DFT results

DFT-PBEsol run on orthorhombic NbW (Cmmm, No. 65), (100)-oriented surface, 8.0 Å film finished: mean distance to the nearest neighbour = 2.669 Å, distance between the film's outermost nuclei = 6.305 Å, shortest distance between two atoms = 2.611 Å
PBE+D3(BJ) run on TiSnS2Se2 (P2/m), sheet, 1 layer finished: mean distance to the nearest neighbour = 2.528 Å, height between the outermost atoms = 3.271 Å, lattice constant a = 3.533 Å, lattice constant b = 6.416 Å